Simulation summary

Q: What does DFT (PBE) give for KBiHf2O6 in P4/mmm (remark: doubtful)?
A: The hole effective mass (harmonic mean over directions) is 1.742 m0.

Q: What does DFT (PBEsol) give for a nanosheet of SbNbC2?
A: The hole effective mass (harmonic mean over directions) is 0.678 m0.

Task: estimate the DFT (PBE) result for monoclinic ScGa4AlN6 in Cm (remark: doubtful).
Answer: hole effective mass (harmonic mean over directions) 1.052 m0

Task: estimate the r2SCAN+rVV10 result for trigonal Hf2TiO6 in P-3m1.
Answer: hole effective mass (harmonic mean over directions) 0.698 m0

Q: What does DFT (PBE) give for orthorhombic Al3GaSb2As2 in Fmm2 ((001) biaxial strain, ε = +1.6%)?
A: The hole effective mass (harmonic mean over directions) is 0.116 m0, the strain energy is 3.679 meV/atom and the mean in-plane stress σ_∥ (positive = tensile) is 1.372 GPa.

Q: What does TPSS give for monoclinic MgSn5O6 in Pm?
A: The hole effective mass (harmonic mean over directions) is 0.820 m0.

Task: estimate the LDA (VWN) result for monoclinic ZnSnO2 in P21/m.
Answer: hole effective mass (harmonic mean over directions) 1.278 m0

Q: What does DFT (PBEsol) give for CdZnSe2 in P3m1?
A: The hole effective mass (harmonic mean over directions) is 0.190 m0.

Task: estimate the DFT (PBEsol) result for Cs2LiSbI6 in Fm-3m (+0.75% biaxial strain in the (001) plane) (remark: doubtful).
Answer: hole effective mass (harmonic mean over directions) 0.840 m0

Q: What does DFT (PBEsol) give for rhombohedral NaSbSeTe in R3m (remark: doubtful)?
A: The hole effective mass (harmonic mean over directions) is 0.511 m0.

Q: What does MS2 give for rhombohedral RbSn2As3O12 in R-3 (cell parameters taken from RbSn2P3O12)?
A: The hole effective mass (harmonic mean over directions) is 2.641 m0.

Q: What does rev-vdW-DF2 give for trigonal WMoSe3Te in P3m1 (-2.25% [11-20] uniaxial strain)?
A: The hole effective mass (harmonic mean over directions) is 1.324 m0, the strain energy is 6.094 meV/atom and the stress along the uniaxial loading direction (positive for tension) is -4.018 GPa.

Q: What does SCAN give for rhombohedral InGaAl2S6 in R3?
A: The hole effective mass (harmonic mean over directions) is 0.657 m0.

Task: estimate the DFT (PBEsol) result for orthorhombic CuAlNBr in I212121 (remark: doubtful: the gap is so narrow that the bands may be inverted).
Answer: hole effective mass (harmonic mean over directions) 1.218 m0

Task: estimate the DFT-LDA result for rhombohedral In5AlN6 in R3 (remark: doubtful: the gap is so narrow that the bands may be inverted).
Answer: hole effective mass (harmonic mean over directions) 0.152 m0

Q: What does WC give for orthorhombic ordered Mg0.25Cd0.75Te in Amm2?
A: The hole effective mass (harmonic mean over directions) is 0.203 m0.

Q: What does r2SCAN+D3(BJ) give for monoclinic GaAlBN3 in Cm (pressurized to 4 GPa)?
A: The hole effective mass (harmonic mean over directions) is 0.858 m0.

Q: What does DFT (PBE) give for orthorhombic BaSrHf2O6 in Pmm2 (+3% (100) biaxial strain, out-of-plane dimension fixed) (remark: doubtful)?
A: The hole effective mass (harmonic mean over directions) is 1.690 m0.

Q: What does r2SCAN meta-GGA give for monoclinic CdMnSe2 in Cm (+1.5% [001] uniaxial strain) (remark: doubtful)?
A: The hole effective mass (harmonic mean over directions) is 0.452 m0.

Q: What does DFT (PBE) give for tetragonal Sc2Ga2AlN5 in I4mm?
A: The hole effective mass (harmonic mean over directions) is 0.374 m0.

Task: estimate the PBE+D3 result for Si2CO6 in C2 (+2.4% uniaxial strain along [010]).
Answer: hole effective mass (harmonic mean over directions) 2.627 m0

Q: What does DFT (PBE) give for trigonal InGa2B3N6 in P3m1?
A: The hole effective mass (harmonic mean over directions) is 0.974 m0.

Task: estimate the DFT (PBE) result for orthorhombic In2GaP3 in Imm2 (-0.8% [010] uniaxial strain).
Answer: hole effective mass (harmonic mean over directions) 0.165 m0

Task: estimate the DFT (PBEsol) result for rhombohedral KAuBrI in R3m (pressurized to 1.5 GPa).
Answer: hole effective mass (harmonic mean over directions) 0.547 m0

Q: What does r2SCAN meta-GGA give for trigonal LaLuSc2O6 in P-3m1?
A: The hole effective mass (harmonic mean over directions) is 1.944 m0.

Q: What does DFT (PBE) give for monoclinic YScAlN3 in C2/m?
A: The hole effective mass (harmonic mean over directions) is 0.409 m0.

Task: estimate the GLLB-SC result for TiSi3O8 in P3m1 (+3% biaxial strain in the (10-10) plane).
Answer: hole effective mass (harmonic mean over directions) 1.788 m0

Task: estimate the GFN1-xTB (tight binding) result for hexagonal TiO2 in P6422 ((0001) biaxial strain, ε = -2%).
Answer: hole effective mass (harmonic mean over directions) 2.646 m0, strain energy 2.540 meV/atom and mean in-plane stress σ_∥ (positive = tensile) -1.199 GPa
When unstrained TiO2 (anatase, I41/amd) is measured, the hole mass is 0.8 m_e.

Task: estimate the rev-vdW-DF2 result for orthorhombic WO2F2 in Pmc21 (remark: doubtful).
Answer: hole effective mass (harmonic mean over directions) 1.754 m0

Q: What does SCAN give for Ge3Si3N8 in Pm?
A: The hole effective mass (harmonic mean over directions) is 1.283 m0.

Q: What does DFT (PBEsol) give for beta-Mg2P2O7 in C2/m (+1.6% (001) biaxial strain, out-of-plane dimension fixed)?
A: The hole effective mass (harmonic mean over directions) is 2.250 m0 and the mean in-plane stress σ_∥ (positive = tensile) is 3.994 GPa.

Q: What does GLLB-SC give for wurtzite AlN (-1% [0001] uniaxial strain)?
A: The hole effective mass (harmonic mean over directions) is 0.724 m0.